titanium aluminum nitride (Ti2AlN) in P6_3/mmc, V_Ti–O complex by r2SCAN+rVV10 on rescaled r2SCAN geometries (remark: not checked against measurements) → log10 of the vacancies per host atom needed to trap half of the O (100 °C) -2.8, log10 of the vacancies per host atom needed to trap half of the O (400 °C) -1.8, log10 of the vacancies per host atom needed to trap half of the O (800 °C) -1.3